First-principles data

Compound; Symmetry; Case; Method; E_vac − EF [eV]
NiSn; Pnma; (001) surface, 8.7 Å film; r2SCAN+rVV10; 4.39